DFT results

Task: estimate the r2SCAN+DMFT at 600 K with a fixed double counting result for Zr3Fe3BeSi2 (P-62m) (double counting: fixed, bands: r2scan, kelvin: 600).
Answer: relative DMFT spectral weight of the magnetic ions at the poorer gap edge (taken as 0 for no gap or a gap set by a wide band) 0.00 %

Task: estimate the PBEsol+DMFT at 600 K with J = 0.4 eV and a fixed double counting result for W2Mo2Fe3 (P6/mmm) (j: 0.4, double counting: fixed, bands: pbesol, kelvin: 600).
Answer: relative DMFT spectral weight of the magnetic ions at the poorer gap edge (taken as 0 for no gap or a gap set by a wide band) 0.00 %